Computed values

CrRuAs in P-62m by DFT-r2SCAN => shortest Ru–As bond length 2.43 Å, shortest Cr–As bond length 2.60 Å
Ca5LaIn3 in P63/mcm by DFT-r2SCAN => shortest Ca–In bond length 3.19 Å, shortest La–In bond length 3.61 Å, closest Ca–Ca contact distance 3.63 Å
cubic Ni8FeS8 in Fm-3m by DFT-r2SCAN => shortest Ni–S bond length 2.14 Å, shortest Fe–S bond length 2.42 Å
tetragonal Y5Co2Au in I4/mcm by DFT-r2SCAN => closest Co–Co contact distance 2.22 Å, shortest Y–Co bond length 2.91 Å, shortest Y–Au bond length 3.13 Å
tetragonal LaAcNb2O8 in I-4 by DFT-r2SCAN => shortest Nb–O bond length 1.86 Å, shortest La–O bond length 2.53 Å, shortest Ac–O bond length 2.58 Å
KCu2ICl2 in P21/m by r2SCAN+rVV10 => shortest Cu–Cl bond length 2.36 Å, shortest Cu–I bond length 2.65 Å, shortest K–Cl bond length 3.07 Å
triclinic KPbFe2Cl8 in P1 by r2SCAN+U+rVV10 => shortest Fe–Cl bond length 2.21 Å, shortest Pb–Cl bond length 2.77 Å, shortest K–Cl bond length 3.04 Å
β-uranium disilicide by DFT-r2SCAN => closest Si–Si contact distance 2.32 Å, shortest U–Si bond length 3.06 Å
monoclinic ScNi3As2 in C2/m by DFT-r2SCAN => shortest Ni–As bond length 2.24 Å, shortest Sc–As bond length 2.83 Å, shortest Sc–Ni bond length 2.86 Å
GaNpSn2Br8 in P2/m by r2SCAN+rVV10 => shortest Sn–Br bond length 2.87 Å, shortest Np–Br bond length 2.89 Å, shortest Ga–Br bond length 3.03 Å
monoclinic Ag3TaF8 in C2/c by DFT-r2SCAN => shortest Ta–F bond length 1.97 Å, shortest Ag–F bond length 2.33 Å
orthorhombic HfZr3Ti in Cmcm by DFT-r2SCAN => shortest Zr–Ti bond length 2.74 Å, shortest Hf–Ti bond length 2.93 Å, closest Zr–Zr contact distance 3.06 Å
TiZn2Si in P4/mmm by DFT-r2SCAN => shortest Ti–Si bond length 2.66 Å, closest Zn–Zn contact distance 2.66 Å
AgAu5In2 in Pbam by DFT-r2SCAN => shortest Ag–Au bond length 2.90 Å, shortest Au–In bond length 2.90 Å, closest Au–Au contact distance 2.92 Å
tetragonal VCrAl in I4mm by DFT-r2SCAN => shortest V–Cr bond length 2.52 Å, shortest Cr–Al bond length 2.68 Å
CuSc5S4 in C2/m by DFT-r2SCAN => shortest Cu–Sc bond length 2.57 Å, shortest Sc–S bond length 2.60 Å
Hf2MoGa in P4/mmm by DFT-r2SCAN => shortest Hf–Mo bond length 2.85 Å, shortest Hf–Ga bond length 2.91 Å
tetragonal LaYAg2 in P4/mmm by DFT-r2SCAN => shortest Y–Ag bond length 3.10 Å, shortest La–Ag bond length 3.35 Å
monoclinic Au7Zn3 in C2/m by DFT-r2SCAN => shortest Au–Zn bond length 2.67 Å
orthorhombic Sc6RhAu5 in Cmmm by DFT-r2SCAN => shortest Sc–Au bond length 2.80 Å, shortest Sc–Rh bond length 2.85 Å
TlUH2F8 in P-1 by r2SCAN+rVV10 => shortest H–F bond length 0.96 Å, shortest U–F bond length 2.05 Å, shortest Tl–F bond length 2.77 Å
C36H34N2 in P-1 by r2SCAN+rVV10 => shortest C–H bond length 1.08 Å, shortest C–N bond length 1.38 Å, closest C–C contact distance 1.39 Å
monoclinic Pd8Cu2In in C2/m by DFT-r2SCAN => shortest Pd–Cu bond length 2.63 Å, closest Pd–Pd contact distance 2.68 Å, shortest Pd–In bond length 2.75 Å
orthorhombic NaRhUS3 in Cmcm by DFT-r2SCAN => shortest Rh–S bond length 2.32 Å, shortest U–S bond length 2.69 Å, shortest Na–S bond length 3.00 Å